Simulation summary

- amorphous Si3N4 with 4.3 NH2 and 4.3 NH per 100 Å² of surface, reaction [C2H3O2]* + Hf(NMe2)4 → NMe2* + [C2H3O2]Hf(NMe2)3 (Hf(NMe2)4 = tetrakis(dimethylamido)hafnium) at a full inhibitor layer of acetic acid (bound by AcOH + NH2* → C2H3O2* + NH3; 4.3 per nm²), A = 1.16 nm², P = 10 Pa: transition-state theory on optB88-vdW//r²SCAN+rVV10 (remark: not checked against measurements; an unconfirmed saddle; its edge-sharing tetrahedra may be unusually reactive; one patch of a glass that a learned potential made; the slab has a lower form; with estimated vibrations) log10 of the first-order rate constant for reaction of the adsorbed species, in s⁻¹, at 250 °C -8.4
- non-crystalline InGaZnO4, O atom (bonded to 1 In and 2 Ga; 3.01 Å from the defect) at an O vacancy (charge 0; the missing O was bonded to 3 In and 1 Ga; nearest metals In at 1.5 Å, In at 2.1 Å, Ga at 2.5 Å, In at 2.8 Å and Ga at 3.5 Å): LAK on r²SCAN geometries (remark: such values missed their lab check; a learned potential made the glass) ¹⁷O NMR quadrupolar coupling parameter C_Q 4.81 MHz
- substrate-free film of 8 cation layers cut parallel to (11-20) from a wurtzite-type GaN crystal (P63mc), before adsorption: r²SCAN+rVV10 (remark: not checked against measurements; the k-mesh can miss a band edge) χ (bulk CBM, two-surface average) 3.83 eV
- strontium-doped ZrO2, antipolar orthorhombic phase (Pbca), 3.12% of cation sites doped, 1.56% of oxygen sites vacant as compensation, in-plane lattice fixed to the polar phase's (111) plane at -1% biaxial strain, most stable orientation of this phase, one Zr31SrO63 special quasirandom structure: HSE06 on r²SCAN+rVV10 geometries (remark: not checked against measurements) total energy difference with respect to the Pca2_1 ferroelectric film -11.6 meV per formula unit
- 2H-MoSe2:Cl (P63/mmc, [Cl] = 6.7×10²⁰ cm⁻³, 2.08% of Se sites), layered crystal in bulk form, neutral dopant superlattice, r2SCAN+rVV10 cell parameters of the undoped host, SOC excluded: LAK on r²SCAN+rVV10 geometries (remark: the same calculation in HSE06 missed its lab check; the sampled k-points may miss some valleys) optical effective mass for the same electron doping modelled by a uniform neutralising background instead of dopants 0.679 m_0, unscreened plasma energy Ep of the undoped host with an equal conduction-electron density on a uniform positive background 1.17 eV
- gaseous WF4, 10 Pa in N2 diluent (100 Pa): unimolecular rate theory on ωB97M(2)//PBE0-D3(BJ) (remark: the same calculation in ωB97M-V missed its lab check on main-group rates; the fastest channel needs a change of spin, so may be far slower) log10 of an upper bound on the summed rates of all one-step unimolecular decomposition channels in s⁻¹ at 100 °C -56.4, log10 of an upper bound on the summed rates of all one-step unimolecular decomposition channels in s⁻¹ at 200 °C -41.0, log10 of an upper bound on the summed rates of all one-step unimolecular decomposition channels in s⁻¹ at 300 °C -31.1, log10 of an upper bound on the summed rates of all one-step unimolecular decomposition channels in s⁻¹ at 400 °C -24.2
- Cu substituting for Co at the coincidence interface of Si-terminated CoSi2(111) with β-Si3N4(0001), one solute atom per 0.49 nm², matched at 4:1 surface cells, rotated by 0°, Si3N4 strained by -1.2% and -1.2%: DFT-r2SCAN (remark: not checked against measurements; an idealized interface, with no sites tried inside the Si3N4) minimum segregation energy over all sites, relative to a substitutional site in bulk CoSi2 (negative if bound) -0.49 eV
- gaseous Ti(SiMe3)4: PBE0-D3(BJ) shortest Ti–Si bond distance between the central atom and a ligand 2.419 angstrom, upper end of the range of central Ti to ligand Si distances 2.682 angstrom, IAO net atomic charge on the central titanium atom 0.79 e, Q_Bader of the central Ti 1.30 e
- Al_Hf–V_O complex at the 180° (010) domain wall in orthorhombic Pca2_1 HfO2, wall: tetragonal pattern retained and polar layers in register, charge: +1, defect positions: (0, 0, 0) and (-0.25, -0.25, -0.25) in nonpolar parent cell, site: O (CN 3), wall area per complex: 53 Å²: HSE06 on r²SCAN+rVV10 geometries (remark: not checked against measurements; the defect partly reverses its neighbours; the wall slides freely from some places; uncorrected for its images' field, which can attract the wall) domain-wall binding energy of the defect (positive = bound) 0.862 eV
- clean Mo(110), reaction MoCl5 → MoCl4* + Cl* at a full inhibitor layer of pivalic acid (bound by tBuCOOH → C5H9O* + O* + ½ H2; 2.6 per nm²), 1.54 nm² periodic slab model: r²SCAN+rVV10 (remark: not checked against measurements; the inhibitors move aside, over an unknown barrier; the top may be a constrained point on the way into the layer) transition-state energy relative to the separated reactants -1.07 eV
- Si(100)-(2×1) with two Cl atoms per dimer, one at each end, O atom (in C3H6O2; bonded to H and C) of reacted EtCOOH (inserted into a surface Si-Si bond), adsorbed at a surface density of 0.85 × 10¹⁴ per cm²: HSE06 ΔSCF on r²SCAN+rVV10 geometries (remark: other products may be lower) O 1s core-electron binding energy (CEBE) from the adsorbate-free substrate's vacuum level on a scale anchored to one measured line 538.30 eV
- gaseous C6F14, name: perfluorohexane: ωB97M-V//ωB97X-D3(BJ) F 2p character of the vertically ionized orbital 55 %, C 2p character of the vertically ionized orbital 40 %, root-mean-square (RMS) radius of the orbital from which the electron is removed in vertical ionization 2.3 angstrom
- isolated slab with 6 metal-atom layers built from bulk ferroelectric Pca21 HfO2 in the (001) orientation, bulk P ∥ c, 1×2 cell, 2 × [OH⁻(ads) on the +P face, H⁺(ads) on the −P face] per 52 Å² cell: r²SCAN+rVV10 (remark: not checked against measurements; sensitive to the arrangement of H) vacuum level of the positively polarized surface relative to the negatively polarized surface 1.07 eV
- porous OSG low-k dielectric (SiCOH) with Si:CH3 = 3:2 (represented by Si27C18O45H54), one HCl molecule, at the bottleneck of one simulation cell, centered 2.63 Å from the nearest atom of the unperturbed glass, shortest guest–host contact H···O 2.56 Å: transition-state theory on r²SCAN+rVV10 (remark: not checked against measurements; the glass is a bond-switching model; may hold only below about 10^5 Pa; a lower path may be missing; uncertain by an order of magnitude or more; a real film may be far more permeable) log10 permeability coefficient (mol m⁻¹ s⁻¹ Pa⁻¹) for that cell at 25 °C, dilute gas -10.6
- self-trapped holes (a peroxide at charge +2) in amorphous In-Ga-Zn oxide (In:Ga:Zn = 3:1:2), on atoms within a few Å of an O site at the top of the valence band, originally bonded to Zn at 1.93 Å, Zn at 1.95 Å, Zn at 2.12 Å, In at 2.22 Å, Fermi level at the conduction band minimum, against the perfect film: HISS (remark: a learned potential made the glass; not checked against measurements, and a related check on crystals missed; one site in one model) defect formation energy E^f[X^q] for q = +2 3.62 eV
- clean Ir(111), N atom (in H3N2; bonded to 2 H and N, and to Ir of the surface) of the adsorbed product of the step N2H4 → NHNH2* + H* (N2H4 dissociates at a bond to H), adsorbed at a surface density of 0.98 × 10¹⁴ per cm²: RPBE ΔSCF on r²SCAN+rVV10 geometries (remark: the product may have lower forms) Fermi-referenced N 1s XPS binding energy calibrated to a single measured peak 400.78 eV
- gaseous GeMe3F, name: fluorotrimethylgermane: ωB97M-V//ωB97X-D3(BJ) C 2p character of the vertically ionized orbital 63 %, Ge 4p character of the vertically ionized orbital 13 %, F 2p character of the vertically ionized orbital 10 %, H 1s character of the vertically ionized orbital 8 %, root-mean-square (RMS) radius of the orbital from which the electron is removed in vertical ionization 1.9 angstrom
- polar Pca2₁ phase of ZrO2 with 3.12 cat.% Ce, zero stress, single Zr31CeO64 SQS, single domain, axis 1 ∥ long axis, axis 3 ∥ P (fluorite reference): DFT (LDA) (remark: not checked against measurements) piezo coefficient d33 -3.8 pm/V, piezo coefficient d31 -0.5 pm/V, piezo coefficient d32 -2.9 pm/V, piezo coefficient d15 -1.7 pm/V, piezo coefficient d24 9.1 pm/V, effective thin-film piezoelectric constant d33,f, clamped in plane, along c -5.03 pm/V
- α-quartz silica, S_O–C_O, charge 0, atom: Si with 3 O at 1.60 to 1.62 Å and 1 S at 2.23 Å, 2.2 Å from the defect: PBEsol ΔSCF on r²SCAN geometries (remark: such values missed their lab check; the frozen core may make Si's shifts 10 to 20% too large; less sure, as charge may have moved towards the hole) Si 2p core-level shift (CLS) referenced to the ideal bulk crystal -0.40 eV
- vacant O site in amorphous In–Ga–Zn oxide (In:Ga:Zn = 1:3:6): HSE06 (relaxed in HSE06) (remark: a learned potential made the glass; not checked against measurements; the RPA puts such levels lower in energy; some of its traps are shallow in r2SCAN, and may ionise in a larger cell) standard deviation of the ε(+2/0) transition level across defect sites 0.32 eV, std. dev. of ε(+2/0) across sites, each charge state taken after any hop to lower energy 0.30 eV, standard deviation across sites of the ε(+2/0) level, with the +2 and 0 states at the same site 0.30 eV
- first transition state in the aqueous cleavage of the Si-N bond of Si(NH2)2-NH in the ring Si(NH2)2NH(SiH2NH) (a cluster model of silicon nitride) by water (helped by H3PO4), 3 further explicit waters, etchant at 1 mol/L, associative path; at this point: Si-O forms: B3LYP-D4/C-PCM internuclear distance of the scissile Si–N bond to the leaving group 1.732 angstrom, abs(ν_imag) 91 cm⁻¹, silicon–oxygen separation along the forming bond 2.517 angstrom, forming bond–leaving group bond angle 85 degrees
- clean W(110), reaction Ru(tmm)(CO)3 → C7H5O3Ru* + H* (by C-H scission; Ru(tmm)(CO)3 = tricarbonyl(trimethylenemethane)ruthenium) at a full inhibitor layer of butanal (bound by butanal → C4H7O* + ½ H2; 4.0 per nm²), A = 1.48 nm², P = 10 Pa: transition-state theory on optB88-vdW//r²SCAN+rVV10 (remark: not checked against measurements; an unconfirmed saddle; assumes that the H is carried off; the inhibitors move aside, over an unknown barrier; with estimated vibrations) log10 of the net rate per site in s⁻¹ at 150 °C, ignoring competing reactions -23.2, log10 of the net rate per site in s⁻¹ at 250 °C, ignoring competing reactions -19.4, log10 of the net rate per site in s⁻¹ at 350 °C, ignoring competing reactions -16.8
- two-HF pathway for Sn–O cleavage in the Sn(OH)3-OSn(OH)3 model of SnO2 in aqueous solution, with 3 extra waters treated explicitly, 1 mol L⁻¹ preassembled etchant, metal first coordinates the incoming group: LC-ωPBE-D3(BJ)/SMD//B3LYP-D4 (remark: this method missed its lab check; the change with temperature is unreliable; the metal has fewer neighbors than in many solids, so may react far more easily than its film; the metal may hold too few waters; ωB97M-V's barriers on metals are below measured ones; forms with a further bridge, which can be much lower, were left out) log10 of the pseudo-first-order Eyring rate constant per bond in s⁻¹ at 80 °C and 1 mol/L preassociated etchant 2.6
- SrHg2 (P6/mmm), r2SCAN structure: r²SCAN with spin–orbit coupling (remark: the lattice has imaginary phonons at 295 K in one or more functionals) specific Sharvin conductance, (0001) plane 0.367 ×10¹⁵ S/m², specific Sharvin conductance, (10-10) plane 0.401 ×10¹⁵ S/m², specific Sharvin conductance, (11-20) plane 0.392 ×10¹⁵ S/m², specific Sharvin conductance, (10-11) plane 0.436 ×10¹⁵ S/m²